When an In atom (bonded to 5 O; 2.51 Å from the defect) at interstitial H (charge +1; as a hydroxyl; nearest metals In at 2.4 Å, In at 2.5 Å, In at 2.6 Å, In at 2.8 Å and In at 3.3 Å) in amorphous indium zinc oxide with an atomic In:Zn ratio of 5:1 is calculated with LAK on r2SCAN geometries (remark: such values missed their lab check, which had only other elements; a learned potential made the glass), the quadrupole coupling constant C_Q of ¹¹⁵In is 136 MHz.